Calculated properties

When tetragonal (P42/nmc) HfO2 co-doped with Gd on 12.5% and Ce on 6.25% of the cation sites, with compensating vacancies on 3.12% of the O sites (zero stress, one Hf26Gd4Ce2O62 special quasirandom structure (SQS)) is calculated with r2SCAN+rVV10 (remark: this method missed its lab check; the polar phase is strongly distorted; the tetragonal cell is distorted, and is tetragonal only on average), the ΔE relative to the polar Pca2_1 phase is -12.9 meV per formula unit. We ran rev-vdW-DF2 on stepped Ir(211) with one top-plane Ir atom replaced by Cl (off-site relaxation of Cl) (remark: this method missed its lab check on pure metals) and found that its substitution energy of Cl for Ir (Cl referenced to gas-phase HCl minus ½ H2, Ir to solid Ir) is -0.96 eV and its seg. energy (ref. like site at depth 4.6 Å, negative favors this site) is -5.76 eV. We ran r2SCAN on a Zn atom (bonded to 4 O at 1.89 to 2.04 Å) in In-Ga-Zn oxide (amorphous, 1:3:6 metal atomic ratio) (non-defective cell, melt-quench realization 2) (remark: such values missed their lab check; a learned potential made the glass) and found that its ⁶⁷Zn quadrupole coupling constant (C_Q) is 18.1 MHz and its electric field gradient asymmetry parameter is 0.71. When a free-standing 3.02 nm thick (0001) film of Os (P63/mmc) (14 atomic layers, 300 K, current along [1-100]) is calculated with RPBE on rescaled r2SCAN geometries (remark: not checked against measurements), the ballistic electrical conductance per unit width with a rigid -0.2 eV shift of the Fermi level is 48.2 G₀/nm, the ballistic electrical conductance per unit width with a rigid -0.1 eV shift of the Fermi level is 46.5 G₀/nm, the ballistic electrical conductance per unit width with a rigid +0.1 eV shift of the Fermi level is 47.6 G₀/nm and the ballistic electrical conductance per unit width with a rigid +0.2 eV shift of the Fermi level is 48.7 G₀/nm. We ran HSE06 on Cr replacing Ga (Cr_{Ga}) in β-gallium oxide (C2/m, no. 12) (charge 0, spin 3/2, on the Ga site with 6 O at a mean 2.00 Å, about Cs symmetry, nucleus: Ga with 4 O at 1.83 to 1.87 Å, 3.41 Å from the atom with the most spin, mean of 2 alike) (remark: the isotropic part lacks core polarization) and found that its Fermi contact term for ⁶⁹Ga is 6.33 MHz and its b(⁶⁹Ga) (axial hf term, A∥ = a + 2b) is 0.65 MHz. When the reaction Al(Me2amd)3* → Al vacancy + Al(Me2amd)3(g) (Me2amd = N,N'-dimethylacetamidinate) at a top Al atom (originally bonded to 3 O and 3 F) on fluorinated α-Al2O3(0001), with 15.3 F per nm² (1.37 nm² cell) is calculated with RPBE//r2SCAN+rVV10 (remark: not checked against measurements; a state may be metastable), the E_des of the etch product is -0.58 eV. When the reaction O-SiH(NMe2)2* + H2O2 → O-Si(NMe2)2(OH)* + H2O (oxidant's insertion; following O-H* + SiH(NMe2)3 → O-SiH(NMe2)2* + HNMe2; the grafted Si is bonded to one O of the surface) on α-cristobalite SiO2(101) surface with a single-silanol density of 4.9 nm⁻² (in-plane supercell area 1.63 nm²) is calculated with transition-state theory on HSE06-D3(BJ)//r2SCAN+rVV10 (remark: not checked against measurements), the log10 of the gas-surface reaction rate in s⁻¹ per free site at a reactant gas pressure of 1 Torr and 100 °C is -5.7, the log10 of the gas-surface reaction rate in s⁻¹ per free site at a reactant gas pressure of 1 Torr and 200 °C is -4.2, the log10 of the gas-surface reaction rate in s⁻¹ per free site at a reactant gas pressure of 1 Torr and 300 °C is -3.1, the log10 of the gas-surface reaction rate in s⁻¹ per free site at a reactant gas pressure of 1 Torr and 400 °C is -2.3, the log10(k/s⁻¹) from the adsorbed state at 100 °C is -2.6 and the log10(k/s⁻¹) from the adsorbed state at 200 °C is 0.7. When an In atom (bonded to 6 O; 3.48 Å from the defect) at an O vacancy holding one H (charge -1; as H on metal; the missing O was bonded to 1 In, 1 Ga and 2 Zn; nearest metals Ga at 1.9 Å, Zn at 2.4 Å, Zn at 2.5 Å, In at 2.9 Å and Ga at 3.4 Å) in a-InGaZnO4 (cooling rate 270 K/ps) is calculated with r2SCAN (remark: not checked against measurements; a learned potential made the glass; it may ionize in a larger cell; metals trap two of the electrons, and in HSE06 such forms are almost never as stable as charge +1; without the cell's charged background, about 0.2 eV higher per unit of positive charge; with the core hole its sign may differ), the initial-state contribution to the In 1s binding energy shift from the average over In atoms in the defect-free film is -0.17 eV and the initial-state ΔBE(In 1s) vs. the same atom without the defect is 0.32 eV. When the gas-phase reaction Ge(allyl)Cl3 → GeCl3 + allyl is calculated with a collision-limit estimate on ωB97M(2)//PBE0-D3(BJ) (remark: not checked against measurements), the log10 of an upper bound on the high-pressure rate constant in s⁻¹ at 200 °C is -11.3, the log10 of an upper bound on the high-pressure rate constant in s⁻¹ at 300 °C is -6.0 and the log10 of an upper bound on the high-pressure rate constant in s⁻¹ at 400 °C is -2.3. When the gas-phase dissociative ionization e⁻ + HfPh(OMe)3 → HfPh(OMe)2 + OCH3⁺ (rearranged) + 2 e⁻ is calculated with ωB97M-V//ωB97X-D3(BJ) (remark: not checked against measurements), the thermochemical threshold at 0 K is 12.52 eV. When HfO2 (amorphous, initially bare) after HF adsorption to a surface coverage of 2.5 per square nanometer (1.20 nm² slab cell) is calculated with rev-vdW-DF2//r2SCAN+rVV10 (remark: a rebuilt layer, which a real surface needn't reach; one patch of a glass that a learned potential made), the change in vacuum level on surface modification, aligned to the potential in the slab interior is -0.65 eV. We ran PBEsol on rescaled r2SCAN geometries on orthorhombic Ru2Si (Pnma, no. 62) and found that its bulk density of states at the Fermi energy is 0.737 states/(eV atom).